DFT results

orthorhombic Al5PRu6 (space group Immm) | HSEsol | theoretical electronic band gap: 0.00 eV
tetragonal Co4Fe3Ge (space group P4/mmm) | PBEsol | ΔHf: -0.11 eV per atom
tetragonal Al4Ru5W (space group P4/mmm) | TM | density of states within about 0.2 eV of the Fermi energy: 0.742 states/eV per atom
ScGaNb2O8 (space group P-1) | r2SCAN0 | theoretical minimum direct energy gap: 6.003 eV
CrV3P4 (space group Pm), +1% biaxial strain in the (001) plane | PBEsol | average volume per atom: 12.8 Å^3/atom
Zn2VSe4 (space group I-4), -1.2% biaxial strain in the (001) plane | r2SCAN | total magnetic moment per atom: 0.14 μB per atom
PbCdSn2TeSe3 (space group Fmmm) | HSE06 (remark: doubtful: it includes the strain energy of another functional's geometry) | relative energy vs. Pmmm ordering: 3.606 meV/atom
CaGeSe2O8 (space group R-3m) | MACE-MPA-0 (machine-learned potential) | ΔHf: -1.25 eV per atom
orthorhombic lithium nitridoferrate(II) (space group Immm) | vdW-DF2 (remark: doubtful: this method may have relaxed the cell to another structure than the given one) | density of states within about 0.2 eV of the Fermi energy: 0.413 states/eV per atom | spin polarization near EF: 35.31 % | maximum spin magnetic moment on a single atom: 1.689 μB
monoclinic Se3SiYb4 (space group P2/c) | SG4 (remark: doubtful: it includes the strain energy of another functional's geometry) | ΔHf: -1.45 eV per atom
MnPt2Ni3 (space group Pmmm), at 8 GPa | PBEsol | theoretical electronic band gap: 0.00 eV
La3Pd4Cd4 (space group Immm) | SevenNet-0 (machine-learned potential) | average volume per atom: 23.6 Å^3/atom
rhombohedral Cd5SSeTe3 (space group R3m), R3m chemical order, 7% hetero-pairs | SevenNet-l3i5 (machine-learned potential) | ΔHf: -0.51 eV per atom
orthorhombic TaW3 (space group Immm), -3% equibiaxial strain in (100) | PBEsol | average volume per atom: 15.6 Å^3/atom
β-InSe (space group P63/mmc), +1% uniaxial strain along [0001] | rVV10 | average volume per atom: 31.0 Å^3/atom
triclinic C4N5S3 (space group P-1), +2% [010] uniaxial strain | HSE06+D3(BJ) | theoretical electronic band gap: 0.00 eV